MgZn7Se8 (space group F-43m), interstitial As, an ordered alloy by G0W0 from r²SCAN + r²SCAN relaxation energies (remark: a lower state may be missing; the guest may have taken a host atom's site; an unsure finite-size correction; the host's gap may be too narrow; not converged with the cell's size; not checked against measurements) => transition level above valence band (+3/+1) 0.61 eV
NH2- and NH-containing a-Si3N4 in a rearranged atomic configuration, one impact of a neutral 5 eV O atom, normal incidence, impact line 1.12 Å from a N atom 4.2 Å below the top and 0.41 Å from a Si atom 5.2 Å below the top, slab at 0 K by r²SCAN molecular dynamics (remark: not checked against measurements; one trajectory, not a mean; a learned potential made the glass) => relaxed depth of the O that stays (below the host's highest atom, negative above it) 4.0 Å, number of the slab's bonds left broken (between the atoms that remain, after relaxing) 1, number of new bonds in the slab (between the atoms that remain, after relaxing) 0.00
gaseous Mo(Me-amd)2, name: bis(N,N'-dimethylacetamidinato)molybdenum by binary-encounter-Bethe (BEB) theory on G0W0 levels//ωB97X-D3(BJ) (remark: not checked against measurements) => total electron-impact ionization cross section at 50 eV 39.1 Å², total electron-impact ionization cross section at 70 eV 40.8 Å², total electron-impact ionization cross section at 100 eV 39.4 Å², total electron-impact ionization cross section at 200 eV 31.0 Å², total electron-impact ionization cross section at 500 eV 18.1 Å², total electron-impact ionization cross section at 1000 eV 11.0 Å²
bare monoclinic HfO2(001), Al atom (bonded to O and 2 C, and to O of the surface) of intact adsorbed AlMe2(OiPr), coverage 0.95 per nm² by r²SCAN+rVV10 (remark: the surface is metastable, as it has a lower form; at best metastable, as a reacted form is lower; a bond of the surface opens) => bond length Al-O 1.90 Å, shortest bond length Al-C 1.95 Å, longest bond length Al-C 1.99 Å, bond length Al-O (to the surface) 1.79 Å, height above the adsorbate-free surface's top heavy atom 1.5 Å
a parallel bilayer of CdCl2 on SnSe2 in AbC AbC stacking, sites lettered from the bottom, anions in capitals, strained to a common lattice by HSE06 on r²SCAN+rVV10 geometries (remark: not checked against measurements) => valence band maximum relative to the vacuum above (at 0.25 of the way from Γ to M) -6.473 eV, share of the valence band maximum on layer 1 from the bottom 100 %, share of the valence band maximum on layer 2 from the bottom 0.00 %, conduction band minimum relative to the vacuum above (at M) -4.987 eV, share of the conduction band minimum on layer 1 from the bottom 99 %, share of the conduction band minimum on layer 2 from the bottom 1 %
α-Al2O3 (space group R-3c), Hf on Al's site next to Si on Al's site, charge -1, spin 1/2, about C3 symmetry, nucleus: Al with 6 O at 1.85 to 1.98 Å, 4.69 Å from the atom with the most spin, mean of 3 alike by DD-PBE0 on HSE06 geometries (remark: this charge is never the stable one; the isotropic part lacks core polarization) => isotropic ²⁷Al hyperfine coupling a 6.94 MHz, axial ²⁷Al hyperfine coupling b (A∥ = a + 2b) 0.46 MHz
Ti5Si3 (space group P63/mcm), Br interstitial (Br_i), energetically favored site, bromine surrounded by 6 Ti, supplied by HBr decomposition giving off H2 by RPBE on rescaled r²SCAN geometries (remark: not checked against measurements) => solution energy (without zero-point energy) 0.80 eV, solution energy (with zero-point energy from r2SCAN) 0.82 eV
HCO* dissociation to CO* + H* on the (110) face of Al-terminated D0₂₃ (ZrAl3-type) ZrAl3 by harmonic transition-state theory on rev-vdW-DF2 (remark: this method missed its lab check on barriers; the barrier may be too low, as DFT didn't follow the whole path) => log10 of the forward rate constant in s⁻¹ (200 °C) 2.9, log10 of the forward rate constant in s⁻¹ (300 °C) 4.8, log10 of the forward rate constant in s⁻¹ (400 °C) 6.1, log10 of the backward rate constant in s⁻¹ (300 °C, per site at unit coverages) 4.8
amorphous mixed oxide of indium, gallium and zinc in the atomic proportions 4:2:3, Zn atom (bonded to 4 O; 3.52 Å from the defect) at an O vacancy with one H 2.2 Å away (charge -1; as H on metal; the missing O was bonded to 2 In and 2 Ga; the metals nearest to the vacant site are In at 1.5 Å, Zn at 1.7 Å, In at 2.3 Å, Ga at 2.8 Å and Ga at 3.7 Å) by HSE06 on r²SCAN geometries (remark: such values missed their lab check; a learned potential made the glass; metals trap two of the electrons, and in HSE06 such forms are almost never as stable as charge +1) => quadrupole coupling C_Q of ⁶⁷Zn -22.3 MHz
monoclinic ZrO2, Si–Hf defect pair (Si_Zr–Hf_Zr), charge -1, spin 1/2, about C1 symmetry, nucleus: Hf with 7 O at 2.04 to 2.26 Å, part of the defect, 3.45 Å from the atom with the most spin by r²SCAN on HSE06 geometries (remark: the isotropic part lacks core polarization) => isotropic ¹⁷⁷Hf hyperfine coupling a 14.3 MHz, axial ¹⁷⁷Hf hyperfine coupling b (A∥ = a + 2b) 0.88 MHz
Ge(100)-(2×1), with one H on each dimer atom, etch step (*Ge)2(*GeH)GeH + HF(g) + H2O(g) → (*Ge)2GeHF + *GeH2 + H2O(g) (HF breaking the Ge-Ge dimer bond, with H2O as the proton's relay), 1.28 nm² cell by r²SCAN+rVV10 (remark: not checked against measurements) => co-adsorption energy of both molecules before reaction (negative if bound) -0.85 eV
HfZrO4 (space group Pc), C on O's site next to La on Hf's site, polar orthorhombic phase, Hf and Zr in alternate (001) planes, charge -1, at a 4-fold site of O, C1 symmetry by r2SCAN => bond length C-O (at the defect) 1.552 Å, net spin moment 0 μB
ordered GeSe0.75S0.25 (space group P-1), Pt replacing Ge (Pt_Ge), ordered alloy, Wyckoff position 2i with 1 S and 2 Se neighbors at an average distance of 2.53 Å by HSE06 (remark: spin-orbit coupling matters here, and is left out; less sure for a partly filled d or f shell) => transition level above valence band (0/-2) 0.80 eV, transition level below conduction band (0/-2) 0.67 eV
TiAl3 (space group I4/mmm), K replacing Al (K_Al), most favorable crystallographically distinct site, rich conditions limited only by the pure elements or spontaneous vacancies, no other intermetallics or compounds included by optB86b-vdW on r²SCAN geometries (remark: not checked against measurements) => solution energy (Ti-rich, K from bulk K) 3.95 eV, solution energy (Al-rich, K from bulk K) 4.49 eV
beta-Ga2O3 (space group C2/m), Mn on Ga's site, octahedral Ga site, charge +1, 3 unpaired electrons by HSE06 (partly with r²SCAN force constants) + T-matrix (remark: not checked against measurements; the defect's scattering is probably a little low; a charged defect's resonance can depend on the cell's size; leaves out scattering by the defect's spin or reorientation) => lowest resonant phonon-scattering frequency (sharp or broad, from the scattering phase shifts) 7.7 THz
the reaction C2H2* → 2 CH* on Al/Cu-terminated θ-CuAl2(101) by rev-vdW-DF2 (remark: this method missed its lab check; the saddle has no imaginary mode on a rigid slab) => activation barrier from the adsorbed reactant 1.64 eV, energy of the transition state relative to the gas-phase reactant -0.37 eV
zircon-type ZrSiO4, H–F defect pair (H_i–F_O), defect charge of 0 by r2SCAN => Bader charge of O (mean over 3 atoms 2.8 Å from the defect's centre) -1.48 e, Bader charge of O (one atom 2.9 Å from the defect's centre) -1.45 e, Bader charge of O (mean over 2 atoms 3.2 Å from the defect's centre) -1.47 e, Bader charge of O (one atom 3.4 Å from the defect's centre) -1.48 e, Bader charge of O (one atom 3.5 Å from the defect's centre) -1.48 e, Bader charge of Zr (one atom 4.1 Å from the defect's centre) 2.74 e
amorphous-phase Sc2O3, one Ne atom, at one cell's bottleneck, in a ring of 5 Sc and 5 O atoms, centred 1.52 Å from the nearest atom of the undisturbed glass, closest contact Ne to Sc 2.18 Å by PBE0-D3(BJ) on r²SCAN+rVV10 geometries (remark: not checked against measurements; a learned potential made the glass; bonds of the glass change; one of the path's saddles is unconfirmed, so the barrier may be too low; a lower path may be missing) => barrier to permeation (highest point of the easiest path through the glass, relative to the free gas) 3.03 eV, barrier to diffusion (highest point of the easiest path through the glass, relative to the lowest site) 2.54 eV
Zr (space group P63/mmc), one carbon atom captured by a single vacancy, nearest neighbors of C: 6 Zr by RPBE on rescaled r²SCAN geometries (remark: not checked against measurements; a site further from the vacancy may bind it more) => binding energy of interstitial C to the vacancy (positive if they attract, without zero-point energy) -0.05 eV, binding energy of interstitial C to the vacancy (positive if they attract, with zero-point energy from r2SCAN) -0.05 eV
Ga-doped m-Hf0.25Zr0.75O2 (P21/c), 6.25 cat% Ga, with 1.56% compensating O vacancies, zero stress, one Zr23Hf7Ga2O63 special quasirandom structure (SQS) by r²SCAN+rVV10 => effective coordination number of O 3.4, mean bond length of O 2.124 Å
isolated Na atom on free-standing monolayer 1H-MoS2 stretched biaxially by 6%, with two closest-spaced S vacancies on opposite faces, at its adsorption site by r²SCAN+rVV10 => Bader charge of Na 0.89 e, Hirshfeld moment of Na 0.01 μB, net spin moment 1 μB, shortest Na-S distance 3.06 Å, shortest Na-Mo distance 3.29 Å
crystalline silicon (Fd-3m) doped to 1.5×10²¹ cm⁻³ with substitutional cadmium (3.12 atomic percent), periodic dopants in the neutral charge state, lattice vectors of the r2SCAN-relaxed undoped host, spin-orbit effects omitted by r2SCAN (remark: not checked against measurements; its carriers are neither clearly free nor bound; the valence band edge is ill-defined) => shift on doping of the lowest level into which the valence band edge splits -0.644 eV, spectral weight of the lowest level into which the valence band edge splits 32 %, shift on doping of the second-lowest level into which the valence band edge splits 0.581 eV, spectral weight of the second-lowest level into which the valence band edge splits 64 %
AlN, Zr–Ge defect pair (Zr_Al–Ge_Al), charge -1, spin 1/2, about Cs symmetry, nucleus: N with 3 Al at 1.86 to 1.90 Å and 1 Ge at 2.00 Å, 2.95 Å from the atom with the most spin by HSE06 => isotropic ¹⁴N hyperfine coupling a 1.42 MHz, axial ¹⁴N hyperfine coupling b (A∥ = a + 2b) 0.93 MHz, quadrupole coupling eQVzz/h of ¹⁴N 0.90 MHz, field-gradient asymmetry η 0.29, net spin on the atom (in its Voronoi cell) 0.028 electrons, net s spin on the atom (in its PAW sphere) 0.001 electrons
V2AlC (space group P63/mmc), vacancy-mediated Be diffusion, Al-site substitutional–vacancy pair, vacancy also on the Al site by r2SCAN (remark: this method missed its lab check) => activation energy of diffusion at a fixed vacancy concentration 0.95 eV
wurtzite CdSe (P63mc) with Cl on 1.39% of the Se sites (2.4×10²⁰ cm⁻³), periodic array of neutral dopants, at the undoped r2SCAN+rVV10 lattice, no spin-orbit coupling by TASK on r²SCAN geometries (remark: the same calculation in HSE06 missed its lab check) => theoretical change in the band gap (undoped host with as many electrons in jellium) -0.020 eV, rise of the absorption edge (undoped host with as many electrons in jellium) 0.759 eV, optical effective mass (undoped host with as many electrons in jellium) 0.274 m_e, unscreened plasma energy (undoped host with as many electrons in jellium) 1.11 eV
SiH3SiHSiH3 adsorbed on Si-terminated IrSi(011) (axes b < a < c) carrying 8.9 preadsorbed Cl per nm², lateral cell area: 1.57 nm² by RPBE//rev-vdW-DF2 (remark: the same calculation in rev-vdW-DF2 missed its lab check on clean surfaces; the layer rearranges into a higher form than its reference, and a lower one may exist; an adsorbate has partly split; an adsorbed state may be short-lived) => change in adsorption energy from the clean surface (positive if weaker) 2.64 eV
α-In2Se3-type AlGaSeTe2 monolayer, atomic planes Te/Al/Se/Ga/Te from bottom to top, AbBaC stacking (polar) at the polar form's lattice, energy zero at the polar form with the 4-fold metal below by r2SCAN (remark: not checked against measurements; the gap closes away from the polar form, so it's sensitive to the k-mesh; the polar form is unstable) => energy relative to the polar form 8.78 meV per 5-atom cell
amorphous In-Ga oxide (In:Ga = 1:2), In atom (bonded to 6 O and 1 H; to 6 O without the defect; 1.97 Å from the defect) at interstitial H (charge -1; as H on metal; nearest metals In at 1.8 Å, In at 2.0 Å, Ga at 2.7 Å, Ga at 2.9 Å and Ga at 3.0 Å) by r2SCAN (remark: not checked against measurements; a learned potential made the glass; usually not the lowest form at this charge; without the cell's charged background, about 0.2 eV higher per unit of positive charge; with the core hole its sign may differ) => initial-state In 1s binding-energy shift (relative to its element's mean in the defect-free film) -0.29 eV, initial-state In 1s binding-energy shift (relative to the same atom without the defect) 0.11 eV
reaction Zn(SiCl3)Cl(g) → ZnCl(g) + SiCl3(g) by CCSD(T)//ωB97X-D3(BJ) (remark: not checked against measurements) => bond dissociation energy at 0 K 3.17 eV
TiN (space group Fm-3m), vacancy-mediated Rh diffusion, N-site species + V_N pair, chemical-potential range cut off by elemental precipitation or spontaneous vacancies, stability against other compounds not imposed by PBEsol on r²SCAN geometries (remark: the same calculation in r2SCAN missed its lab check; diffusion in real samples may be far faster) => activation energy of diffusion with equilibrium vacancies (Ti-rich) 3.30 eV, activation energy of diffusion with equilibrium vacancies (N-rich) 5.84 eV
wurtzite GaN co-doped with Mg (8.33% of cation sites) and Ti (8.33% of cation sites), (0001) film, biaxial strain ε = 0%, one Ga40Mg4Ti4N48 quasirandom cell, lowest-lying unconstrained +P to −P path found, 48 f.u. by r2SCAN (remark: not checked against measurements) => switching barrier 98.2 meV per formula unit
amorphous In-Ga-Zn oxide (In:Ga:Zn = 2:1:2), Ga atom (bonded to 5 O; 3.56 Å from the defect) at an O vacancy holding two H (charge 0; as two H on metals; the missing O was bonded to 2 In and 1 Zn; nearest metals Zn at 2.0 Å, In at 2.1 Å, Zn at 2.9 Å, In at 3.1 Å and Zn at 3.4 Å) by r2SCAN (remark: such values missed their lab check; a learned potential made the glass; includes a lasting rearrangement of the glass) => quadrupole coupling C_Q of ⁷¹Ga -23.2 MHz, field-gradient asymmetry η 0.68